Simulation summary

CsNa2Bi in R-3m, neutral Ar interstitial, 32-atom host supercell, chemical potentials taken from the elemental phases
functional: vdW-DF3-opt2
remark: doubtful: it includes the strain energy of another functional's geometry
formation energy E_f: 0.38 eV

AgCu2Cl4 in P-42m, neutral Cu vacancy, 28-atom cell
functional: r²SCAN
near-Fermi-level density of states (DOS, window half-width ≈ 0.4 eV): 0.661 states/eV per atom
spin polarization around the Fermi energy: -55.62 %
net spin magnetisation per cell: 4.993 Bohr magnetons
maximum site-projected spin moment: 0.458 Bohr magnetons

NbVF6 in Fm-3m, Mo at the Nb position, 1 out of 4
functional: r²SCAN
remark: not the ground state
lattice constant a: 8.013 Å
mean dopant–neighbour distance over the 6 closest atoms: 2.032 Å
change in average atomic volume: -1.078 %

Ba4Cu3O6Se in Im-3m, neutral O interstitial, supercell size: 28 atoms
functional: HISS+SOC
near-Fermi-level density of states (DOS, window half-width ≈ 0.4 eV): 0.123 states/eV per atom

IrRh2 in I41/amd
functional: PET-MAD-S 1.6 (machine-learned potential)
cell volume per atom: 13.9 Å³/atom

LaAl2Ge2, (11-20) film, about 8 Å thick, with Sr for the outermost La
functional: HSE06
remark: doubtful: this k-mesh is coarse for a metal
electron work function: 3.25 eV

Mn3FeAl4 in P4/mmm, neutral Mn vacancy (next to 8 Al and 6 Mn), supercell size: 32 atoms
functional: vdW-DF2
near-Fermi-level density of states (DOS, window half-width ≈ 0.4 eV): 0.806 states/eV per atom
spin polarization around the Fermi energy: -40.85 %
net spin magnetisation per cell: 23.21 Bohr magnetons
maximum site-projected spin moment: 2.285 Bohr magnetons

alpha-WP2
functional: HSE06
remark: doubtful: it includes the strain energy of another functional's geometry
E_f: -0.42 eV per atom

ordered W0.5Mo0.5Ge2, slab cut parallel to the (110) plane, ~9 Å thick, outermost Mo replaced by Ta
functional: PBEsol+DMFT
max. long-lived d moment (PM state): 0.111 Bohr magnetons
max. instantaneous d moment: 1.745 Bohr magnetons
quasiparticle mass renormalisation: 1.021

Pd3In in Pm-3m, Cd substituting for Pd, 1 in 24
functional: PBEsol
energy of substitution: -0.49 eV

HgZn4SeTe4 in Cm, (010) surface, 8.6 Å film
functional: HSE06
theoretical E_g^dir: 2.328 eV

Ti5Sb in Cmmm
functional: r²SCAN
E_f: -0.27 eV per atom

Ca3Ni4Si4 in I-43m, neutral Si-on-Ni antisite defect, supercell size: 33 atoms
functional: rMS-RPBEl
near-Fermi-level density of states (DOS, window half-width ≈ 0.4 eV): 0.448 states/eV per atom

TiSi2 in P3212, Re at the Ti position, 1 out of 9
functional: PBEsol+SOC
near-Fermi-level density of states (DOS, window half-width ≈ 0.4 eV): 0.352 states/eV per atom

Ga2Te5 in I4/m, Ag at the Ga position, 1 out of 8
functional: AM05
remark: doubtful: it includes the strain energy of another functional's geometry
energy of substitution: 1.86 eV

CsTl2NbTe4 in I-42m
functional: r²SCAN
theoretical band-gap energy: 1.80 eV

MgSn5 in P-62m, (10-10)-oriented surface, slab thickness = 4.9 Å
functional: BEEF-vdW
electron work function: 4.33 eV

VO2 in I4/m, (100) surface, 15.0 Å film
functional: LDA
near-Fermi-level density of states (DOS, window half-width ≈ 0.2 eV): 0.457 states/eV per atom
spin polarization around the Fermi energy: 94.21 %
maximum site-projected spin moment: 1.170 Bohr magnetons

Y3MoO6 in R-3, Ti at the Y position, 16.7% Ti doping
functional: OFR2
remark: doubtful: the moment doesn't fit the electron count, so bands are partly filled on this k-mesh
net spin magnetisation per cell: 6.006 Bohr magnetons
maximum site-projected spin moment: 2.333 Bohr magnetons

PtTa2S2Se4 in C2/m
functional: r²SCAN-L
near-Fermi-level density of states (DOS, window half-width ≈ 0.2 eV): 0.148 states/eV per atom

SbGaTe3 in P-1, neutral Te vacancy (site 1 of 3), 30-atom cell, from the pure elements
functional: rVV10
formation energy E_f: 1.21 eV

NbPtCu in P-6m2, (11-20) surface, 10.8 Å film
functional: r²SCAN
electron work function: 4.67 eV

Hg3Zn3S4Se2 in Pmm2, neutral H interstitial, 24-atom host supercell, chemical potentials taken from the elemental phases
functional: r²SCAN
formation energy E_f: 1.47 eV

Sr2MgSb2 in Cmc21, (110)-oriented surface, slab thickness = 9.2 Å
functional: HSEsol
theoretical E_g^dir: 1.210 eV

RbZnAuTe2 in Cmme
functional: OFR2
remark: doubtful: it includes the strain energy of another functional's geometry
E_f: -0.57 eV per atom

ScNi2Al2 in P4/nmm, (100)-oriented surface, slab thickness = 3.8 Å
functional: r²SCAN+rVV10
electron work function: 4.03 eV

Ca2Pd3, slab cut parallel to the (110) plane, ~9 Å thick, outermost Ca replaced by Ba
functional: r²SCAN
electron work function: 2.61 eV

Nb2W, slab cut parallel to the (001) plane, ~10 Å thick, outermost Nb replaced by Si
functional: r²SCAN
near-Fermi-level density of states (DOS, window half-width ≈ 0.2 eV): 0.651 states/eV per atom

Ag3NO3Se in R3c, Br at the Se position, 1 out of 4
functional: SCAN+rVV10
theoretical largest gap near E_F: 0.684 eV
theoretical E_gap (HOMO-LUMO): 0.000 eV

Ti2Sn3S4Se6 in Cm, 2D sheet, 1L nanosheet
functional: r²SCAN+D3(BJ)
E_f: -0.75 eV per atom

Fe2CoPt in P-6m2, Al at the Pt position, 25% Al doping
functional: r²SCAN
near-Fermi-level density of states (DOS, window half-width ≈ 0.4 eV): 0.797 states/eV per atom
spin polarization around the Fermi energy: -67.30 %
net spin magnetisation per cell: 31.14 Bohr magnetons
maximum site-projected spin moment: 3.038 Bohr magnetons

V6W5Mo in Immm, (001)-oriented surface, slab thickness = 12.9 Å
functional: PBEsol+DMFT
max. long-lived d moment (PM state): 0.282 Bohr magnetons
max. instantaneous d moment: 1.881 Bohr magnetons
quasiparticle mass renormalisation: 1.159